First-principles data

| Formula | Space group | Theory | Remark | E_f [eV per atom] |
|---|---|---|---|---|
| RhIrFe6Ti8 | I4/mmm, #139 | DFT-r2SCAN | doubtful | -0.42 |
| SrCaRuH6 | F-43m | DFT (LDA) | - | -0.75 |